Simulation summary

We ran LDA on the (11-20) surface of NaBC (space group P63/mmc) (5.6 Å film) and found that its EA is 2.2 eV.

When a (1 1 0) slab of PbSn2SSe2 (space group I4/mmm) (11.8 Å thick layer) is calculated with r2SCAN, the EA is 3.3 eV.

When the (110) surface of HgGeSe (space group Pmn21) (6.6 Å film) is calculated with HSE06, the EA is 4.0 eV.

When a (11-20) slab of corundum-type vanadium sesquioxide (space group R-3c) (4.8 Å thick layer) is calculated with HSE06 (remark: doubtful), the EA is 4.3 eV.

We ran WC on Cl_Br in a sheet of ZrS2Br2 (Cl doping level: 3.57%) (remark: doubtful: the result may have an error that comes from the set-up or the analysis) and found that its EA is 4.6 eV.

When a neutral Se vacancy (4-fold site) in a sheet of ScSe2 (36-atom cell) is calculated with HSE06, the EA is 4.0 eV.

When a sheet of Al2B4N5P (space group R3) (1 layer) is calculated with TASK (remark: doubtful), the EA is 2.8 eV.

When a 2D form of ZrTeS4 (space group C2/m) (2L) is calculated with MS-B86bl, the EA is 4.5 eV.